Computed values

formula; system; method; remark; κ_⊥ (static, perpendicular to c, fixed strain); clamped static relative permittivity along the c axis
wurtzite AlN with 33.3% Nd on the cation sublattice; stress-free, Al₃₂Nd₁₆N₄₈ SQS supercell, one configuration; r2SCAN; -; 12.63; 15.35
wurtzite GaN with 4.17% Zn and 4.17% Ti on the cation sublattice; stress-free, Ga₄₄Zn₂Ti₂N₄₈ SQS supercell, one configuration; r2SCAN+rVV10; not checked against measurements; 9.95; 11.17